Calculated properties

[r2SCAN] CuZnGa3 [C2/m]: ε2^inter(0.5 eV) = 126, ε2^inter(0.75 eV) = 80, ε2^inter(1 eV) = 58, ε2^inter(1.25 eV) = 39, ε2^inter(1.5 eV) = 31, ε2^inter(2 eV) = 23